{"compound": "Y2CoGa8", "space_group": "Cmmm", "method": "LDA", "N(E) within ~0.4 eV of E_F [states/eV per atom]": 0.323}
{"compound": "orthorhombic Co3Cu2", "space_group": "#71", "system": "(001) face, 6.3 Å film", "method": "PBE", "N(E) within ~0.2 eV of E_F [states/eV per atom]": 0.941, "spin polarization ratio near the Fermi energy [%]": -68.29, "maximum spin magnetic moment on a single atom [Bohr magnetons]": 1.722}
{"compound": "orthorhombic indium bismuthide (InBi)", "space_group": "#71", "method": "PBEsol", "unit-cell parameter a [Å]": 3.370, "cell parameter along the b axis [Å]": 5.549, "c lattice constant [Å]": 6.201, "density [g/cm3]": 9.271, "average nearest-neighbor distance ⟨d_NN⟩ [Å]": 3.101, "shortest interatomic contact [Å]": 3.101}
{"compound": "cubic ordered Al0.25In0.75N", "space_group": "#215", "method": "r²SCAN", "density [g/cm3]": 6.284, "average nearest-neighbor distance ⟨d_NN⟩ [Å]": 2.008, "unit-cell parameter a [Å]": 4.834, "mean Al–neighbor distance (4 nearest neighbors) [Å]": 1.917, "mean In–neighbor distance (4 nearest neighbors) [Å]": 2.158}